TASK predicts that O on As's site near the interface of Al2O3 on As-terminated In0.5Ga0.5As(001) (4.4 Å into the In0.5Ga0.5As from interface 1, the upper As-terminated (001) face of In0.5Ga0.5As against Al2O3) (remark: one site in one model; a metastable level in HSE06; includes a wider rearrangement of the stack; the same calculation in HSE06 missed its lab check) has a transition level above valence band of In0.5Ga0.5As (0/-1) of 0.26 eV.